Computed values

Crystal	Case	Method	Remark	Isotropic hyperfine parameter a(⁶⁹Ga) [MHz]	Anisotropic part (A∥ − a<sub>iso</sub>)/2 of the ⁶⁹Ga hyperfine interaction [MHz]
gallium nitride GaN	point defect Rh<sub>Ga</sub>, charge -1, spin 3/2, about C3v symmetry, nucleus: Ga with 4 N at 1.95 to 1.97 Å, 5.16 Å from the atom with the most spin	PBEsol on HSE06 geometries	the isotropic part lacks core polarization	-1.68	0.23